At the r²SCAN level, ZrV₄B₂ (Cmmm) shows a mean Bader charge (Zr) of 1.63 e, a mean Bader charge (V) of 0.30 e and a mean Bader charge (B) of -1.42 e.